1. monoclinic LaAg3P2S8 [C2/c, no. 15], Ag-site vacancy, at (0.15, 0.11, 0.77), Wyckoff 8f, defect E_form minimized over allowed chemical potentials: r2SCAN with HSE06 band edges (remark: further charges may be stable) formation energy with Fermi level in mid gap -0.44 eV